First-principles data

Mo1 V3 (space group Cmcm); DFT-HSE06 (remark: doubtful: it includes the strain energy of another functional's geometry); formation energy: -0.08 eV atom⁻¹
Al1 As2 B3 P1 Sb1 (space group Cm); DFT-HSE06 (remark: doubtful: it includes the strain energy of another functional's geometry); formation energy: 0.07 eV atom⁻¹
HfZrTi2Te8 (space group C2/m); HSE06+D3(BJ) (remark: doubtful: it includes the strain energy of another functional's geometry); formation energy: -0.88 eV atom⁻¹
RhCo2 (space group P4/nmm); optPBE-vdW (remark: doubtful: it includes the strain energy of another functional's geometry); formation energy: 0.08 eV atom⁻¹
Ag2 Hg1 S2 Se2 Sn1 (space group C2); PBEsol+D3 (remark: doubtful: it includes the strain energy of another functional's geometry); formation energy: -0.25 eV atom⁻¹
Al4 B1 In1 P6 (space group Cm); DFT-PBEsol; formation energy: -0.33 eV atom⁻¹
Ge1 Sc5 Te5 (space group C2/m); DFT-r2SCAN; formation energy: -1.36 eV atom⁻¹
La3ZnIn2 (space group P4/mmm); r²SCAN+SOC (remark: doubtful: it includes the strain energy of another functional's geometry); formation energy: -0.54 eV atom⁻¹
RuCo3 (space group P-3m1); DFT-PBEsol; formation energy: 0.10 eV atom⁻¹
O1 Zr2 (space group P-3m1); DFT-HSE06 (remark: doubtful: it includes the strain energy of another functional's geometry); formation energy: -1.84 eV atom⁻¹
Ag1 Cu1 Pd3 Sr1 (space group P63/mmc); DFT-HSE06 (remark: doubtful: it includes the strain energy of another functional's geometry); formation energy: -0.43 eV atom⁻¹
Zr3NbSe8 (space group R-3m); r²SCAN+D3(BJ); formation energy: -1.38 eV atom⁻¹
Mo1 S1 Se3 W1 (space group P2/m), two-dimensional (2D) nanosheet, layer count 1; optB88-vdW (remark: doubtful: it includes the strain energy of another functional's geometry); formation energy: -0.61 eV atom⁻¹
In3 La1 Mg1 Pt1 (space group Pmma); DFT-PBEsol; formation energy: -0.63 eV atom⁻¹
Mg5 Y1 (space group R32); DFT-HSE06 (remark: doubtful: it includes the strain energy of another functional's geometry); formation energy: 0.01 eV atom⁻¹
MgCu2SnTe4 (space group P-42m); DFT-r2SCAN; formation energy: -0.38 eV atom⁻¹